Calculated properties

Sc3AlO6 [R-3, no. 148] | r²SCAN | incompressibility: 194 GPa
TlFeO(CO3) [P21/c] | r2SCAN+U | calculated smallest direct band-gap energy E_g,dir: 2.49 eV
Al3Sn2F17 [R-3m] | r²SCAN | net spin moment: 0.0 Bohr magnetons per atom
Sc2Ge [Pmma, no. 51] | r²SCAN | volume: 21 A^3/atom
Mg3Ga2O6 [Pmma] | r²SCAN | E_form: -2.6 eV/atom
TaMn2GeC2 [P63/mmc] | r²SCAN | volume: 12 A^3/atom
AlF3 [Pm-3m, no. 221] | r²SCAN | crystal density: 3.00 g/cm3 | decomposition energy (negative if stable): 10 meV/atom | cohesive energy (E_coh): 5.42 eV/atom; vs expt.: AlF3 (R-3c): density 3.197 g/cm³ (293 K), cohesive energy 5.35 eV per atom (heats of formation)
PdAl2O4 [P2/m, no. 10] | r²SCAN | E_form: -2.5 eV/atom
Be2B6O11 [P-1, no. 2] | GGA-PBEsol | crystal density: 3.18 g/cm3 | decomposition energy (negative if stable): 27 meV/atom
Ta4FeSi [P4/mcc, no. 124] | r²SCAN | elastic shear modulus: 124 GPa | Young modulus: 313 GPa
BiSc2AlTe5 [P63/mmc, no. 194] | r2SCAN+rVV10 | volume: 31 A^3/atom
MoBO3 [R-3c, no. 167] | r²SCAN | calculated E_g: 1.8 eV